DFT results

When a (010)-oriented surface of Ag3O4 in No. 14 (4.6 Å thick film) is calculated with DFT (PBEsol), the mean distance to the closest neighbouring atom is 1.986 angstrom, the slab thickness d between the centres of the outermost atoms is 3.044 angstrom and the shortest interatomic distance is 1.973 angstrom.
We ran DFT (PBEsol) on a (100)-oriented surface of ordered Sn0.5Si0.5O2 in No. 82 (5.3 Å thick film) and found that its mean distance to the closest neighbouring atom is 1.707 angstrom, its slab thickness d between the centres of the outermost atoms is 2.543 angstrom and its shortest interatomic distance is 1.658 angstrom.
When a (001)-oriented surface of GeO2 in No. 141 (6.8 Å thick film) is calculated with DFT (PBEsol), the mean distance to the closest neighbouring atom is 1.893 angstrom, the slab thickness d between the centres of the outermost atoms is 5.543 angstrom and the shortest interatomic distance is 1.870 angstrom.
When a (100)-oriented surface of MoP2 in No. 12 (7.4 Å thick film) is calculated with DFT (PBEsol), the mean distance to the closest neighbouring atom is 2.401 angstrom, the slab thickness d between the centres of the outermost atoms is 5.565 angstrom and the shortest interatomic distance is 2.264 angstrom.
We ran r2SCAN meta-GGA on a (010)-oriented surface of ordered AlP0.2As0.6Sb0.2 in No. 8 (6.1 Å thick film) and found that its mean distance to the closest neighbouring atom is 2.424 angstrom, its slab thickness d between the centres of the outermost atoms is 4.840 angstrom and its shortest interatomic distance is 2.318 angstrom.
We ran DFT (PBE) on a (100)-oriented surface of ordered Zr0.5Ti0.5O2 in No. 12 (5.2 Å thick film) and found that its mean distance to the closest neighbouring atom is 1.921 angstrom, its slab thickness d between the centres of the outermost atoms is 3.593 angstrom and its shortest interatomic distance is 1.817 angstrom.
When a (010)-oriented surface of Ge2BiSbTe5 in No. 8 (9.2 Å thick film) is calculated with DFT (PBE), the mean distance to the closest neighbouring atom is 2.819 angstrom, the slab thickness d between the centres of the outermost atoms is 6.442 angstrom and the shortest interatomic distance is 2.731 angstrom.
We ran DFT (PBE) on a (100)-oriented surface of KMnP in No. 129 (7.6 Å thick film) (remark: not the ground state) and found that its mean distance to the closest neighbouring atom is 2.588 angstrom, its slab thickness d between the centres of the outermost atoms is 5.931 angstrom and its shortest interatomic distance is 2.211 angstrom.
We ran r2SCAN meta-GGA on the (10-10) surface of RbFeCl3 in P63/mmc (12.2 Å film) and found that its mean distance to the closest neighbouring atom is 2.644 angstrom, its slab thickness d between the centres of the outermost atoms is 9.964 angstrom and its shortest interatomic distance is 2.425 angstrom.
When a (11-20)-oriented surface of ferroelectric LiTaO3 in No. 161 (7.7 Å thick film) is calculated with DFT (PBEsol), the mean distance to the closest neighbouring atom is 1.899 angstrom, the slab thickness d between the centres of the outermost atoms is 7.665 angstrom and the shortest interatomic distance is 1.786 angstrom.
We ran DFT (PBEsol) on a (11-20)-oriented surface of TaMoCN in No. 187 (5.4 Å thick film) and found that its mean distance to the closest neighbouring atom is 2.089 angstrom, its slab thickness d between the centres of the outermost atoms is 4.322 angstrom and its shortest interatomic distance is 2.011 angstrom.
When the (11-20) surface of ScGaN2 in P3m1 (10.1 Å film) is calculated with DFT (PBEsol), the mean distance to the closest neighbouring atom is 1.947 angstrom, the slab thickness d between the centres of the outermost atoms is 8.637 angstrom and the shortest interatomic distance is 1.858 angstrom.
We ran r2SCAN meta-GGA on a (010)-oriented surface of ordered Hf0.5Zr0.25Ti0.25N in No. 12 (4.7 Å thick film) and found that its mean distance to the closest neighbouring atom is 2.071 angstrom, its slab thickness d between the centres of the outermost atoms is 3.244 angstrom and its shortest interatomic distance is 1.899 angstrom.
When the (010) surface of AlGa3As4 in Cm (4.0 Å film) is calculated with DFT-LDA, the mean distance to the closest neighbouring atom is 2.382 angstrom, the slab thickness d between the centres of the outermost atoms is 2.477 angstrom and the shortest interatomic distance is 2.377 angstrom.
We ran DFT (PBE) on a (010)-oriented surface of ZrTi2N3 in No. 71 (8.8 Å thick film) and found that its mean distance to the closest neighbouring atom is 2.096 angstrom, its slab thickness d between the centres of the outermost atoms is 6.642 angstrom and its shortest interatomic distance is 2.023 angstrom.
When a (010)-oriented surface of ordered Hf0.5Zr0.5O2 in No. 59 (7.1 Å thick film) is calculated with DFT (PBEsol), the mean distance to the closest neighbouring atom is 2.006 angstrom, the slab thickness d between the centres of the outermost atoms is 5.671 angstrom and the shortest interatomic distance is 1.975 angstrom.